## Sn_1 on Ru(10-10)
GGA-PBEsol results
closest Ru separation at the diffusion saddle point (lowest-barrier hop): 2.56 Å
saddle-point height over the outermost atom of the clean surface, lowest-energy hopping path: 1.74 Å
Bader charge at the saddle point for the most favorable hop: 0.31 e
adatom local spin magnetic moment, magnitude, by Hirshfeld analysis at the saddle of the minimum-barrier hop: 0.00 μB